Computed values

* tantalum (space group Im-3m, No. 229), kink in the [1-11]-directed step bounding the (110) terrace, unreconstructed, from the vicinal (13 11 -4) and (11 7 -2) surfaces with kinks 9.5 and 7.6 Å apart and terraces 9.6 and 9.0 Å wide, mean of its two sorts of kink: PBEsol (remark: the same calculation in r2SCAN+rVV10 missed its lab check; not converged with the slab's thickness or the k-mesh) energy cost of forming a single kink 147 meV, estimated mean separation of thermally excited kinks (25 °C, independent-kink approximation) 43 nm, estimated mean separation of thermally excited kinks (200 °C, independent-kink approximation) 5.5 nm, estimated mean separation of thermally excited kinks (400 °C, independent-kink approximation) 2.1 nm